Simulation summary

Q: What does DFT (LDA) give for TaTiHfN3 in P-3m1 ((0001) in-plane biaxial strain of -0.75%)?
A: The DOS near EF (about ±0.4 eV) is 0.369 states/eV per atom and the mean in-plane stress (negative in compression) is -3.985 GPa.